Crystal & Symmetry & System & Functional & Remark & Work function φ [eV] & expt. \\
\hline
BiSbSTe$_2$ & - & P atom occupying a Te lattice site (next to 2 Bi and 1 Sb) in a sheet, 25% P doping & LAK & doubtful & 5.03 & - \\
D03-ordered triiron aluminide & - & (110) slab, 8.1 Å thick film & LDA & - & 5.00 & - \\
CrMnP$_2$S$_6$ & C2 & two-dimensional (2D) nanosheet, 2 ML & rev-vdW-DF2 & - & 4.68 & - \\
K2Ba3Sr3 & R3m & (11-20) surface, 7.1 Å film & GGA-PBE & - & 2.36 & - \\
LaYAl$_6$ & P$\bar{6}$m2 & (11$\bar{2}$0) slab, 6.4 Å thick film & r²SCAN & - & 3.57 & - \\
tantalum(III) nitride & P$\bar{6}$m2 & (11$\bar{2}$0) slab, 5.8 Å thick film & LDA & - & 4.61 & TaN (phase not stated): work function = 4.3 eV (film, approximate, gate metal) \\
TaNbC & P3m1 & (11$\bar{2}$0) slab, 6.2 Å thick film & LDA & - & 3.35 & - \\
gamma-nickel & - & (001) slab, 3.5 Å thick film & GGA-PBE & - & 5.03 & work function = 5.22 eV ((001) face) \\
Zn$_2$Sn$_2$Se$_3$Te$_3$ & Cm & two-dimensional (2D) nanosheet, 2 ML & PBE+D3(BJ) & doubtful & 4.67 & - \\
TiMn2Sn & Ama2 & (100) surface, 4.4 Å film & PW91 & doubtful & 4.14 & - \\
CoNiSi$_2$ & P2$_1$ & (001) slab, 13.4 Å thick film & GGA-PBE & - & 4.75 & - \\
VPtSi & F$\bar{4}$3m & (110) slab, 4.1 Å thick film & GGA-PBEsol & - & 4.63 & - \\